carbon substituting for oxygen together with added fluorine near the amorphous SiO2/amorphous InGaZnO4 interface, 5.4 Å into the amorphous InGaZnO4 from interface 1 / TASK (remark: one site in one model; shallow levels aren't counted; includes a wider rearrangement of the stack) / equilibrium charge state for EF = E_VBM of a-InGaZnO4 5 e / stable charge state at the CBM of amorphous InGaZnO4 3 e